formula, space group, system, method, remark, e²qQ/h of ²⁷Al [MHz], Voronoi spin population of the atom [electrons]
α-Al2O3, R-3c, "Hf on Al's site next to Si on Al's site, charge +1, spin 1/2, about C3 symmetry, nucleus: Al with 6 O at 1.80 to 2.10 Å, 2.94 Å from the atom with the most spin, mean of 3 alike", PBEsol on HSE06 geometries, this charge is never the stable one, -5.02, 0.000
wurtzite AlN, P63mc, "Ti on Al's site next to Zr on Al's site, charge 0, spin 1, about Cs symmetry, nucleus: Al with 4 N at 1.88 to 1.92 Å, 3.0 Å from the atom with the most spin", DD-PBE0 on HSE06 geometries, the ground state is unsure, 4.12, 0.010